With r²SCAN, we obtain for ZnS (wurtzite), Cd content 33.3% of cation sites (zero stress, single Zn₃₂Cd₁₆S₄₈ SQS, lowest-energy unconstrained switching path found, 48 f.u. reversed) (remark: not checked against measurements) a ferroelectric switching barrier of 73.8 meV per formula unit.
With HSE06 on r²SCAN+rVV10 geometries, we obtain for Pca2₁ Hf₀.₅Zr₀.₅O₂ with 3.12% Al on cation sites and 1.56% H on anion sites (zero external stress, single Zr₁₆Hf₁₅AlO₆₃H SQS cell, concerted ferroelectric switching via tetragonal geometry) (remark: not checked against measurements) a ferroelectric switching barrier of 47.8 meV per formula unit.
Calculations on Gd-doped polar orthorhombic HfO₂ (Pca2₁) with Gd on 12.5% of cation sites and charge-compensating vacancies on 3.12% of O sites ((001) film with ε_xx = ε_yy = 0% in the film plane, one Hf₂₈Gd₄O₆₂ SQS supercell, homogeneous reversal, former spacer layers carrying the polarization afterwards and former polar layers acting as spacers) with r²SCAN (remark: not checked against measurements) yield a ferroelectric switching barrier of 50.4 meV per formula unit, an energy offset of the reversed-polarization state from the starting state, without dopant migration of 45.0 meV per formula unit and a spontaneous polarization P_s (half the switched charge along c) of 41.2 μC/cm².
With DFT-LDA, we obtain for Ce-doped polar orthorhombic Hf₀.₅Zr₀.₅O₂ (Pca2₁) with Ce on 12.5% of cation sites ((111) epitaxial film, 0% biaxial strain, alloy modeled by one Hf₁₄Zr₁₄Ce₄O₆₄ SQS, polarization reversal of 32 formula units along the lowest path found without constraints) (remark: not checked against measurements) a ferroelectric switching barrier of 26.6 meV per formula unit.